crystal	method	shortest nearest-neighbour distance across the interface [angstrom]
Co2MnSi(111) [Fm-3m]/As(0001) [R-3m] stack	r2SCAN+rVV10	2.43